Calculated properties

amorphous SiO2 with 4.1 OH/nm², band of the C-H stretch of CH2 bonded to C and N (the 3rd highest in wavenumber of 3 such; one mode per cell) at the reacting site after the step O-H* + SiMe3(NC4H8) → O-SiMe2(NC4H8)* + CH4, cell covering 1.5 square nanometres; r²SCAN+rVV10 (remark: one small patch, and a learned potential made the glass; the product may have lower forms); average bond length for the stretching mode: 1.099 Å; Cartesian force constant of the bonded pair projected onto the bond axis: 28.0 eV/Å²